DFT results

Within B2GP-PLYP-D3(BJ)//ωB97X-D3(BJ), dissociative ionization of gaseous Cd(OH)₂ by electron impact to give Cd(OH) + OH⁺ + 2 e⁻ (remark: not checked against measurements) is found to have a thermodynamic threshold (T = 0 K) of 16.39 eV.
Within r2SCAN+rVV10//rev-vdW-DF2, SiI₃CH₃* → CH₃* + SiI₃* on Si-terminated PtSi(011) (b < a < c) (remark: the same calculation in rev-vdW-DF2 missed its lab check; only an estimate, as no saddle converged; further bonds break past the saddle) is found to have a forward activation barrier from the adsorbed reactant of 1.57 eV and a TS energy vs. gas-phase reactant of 0.82 eV.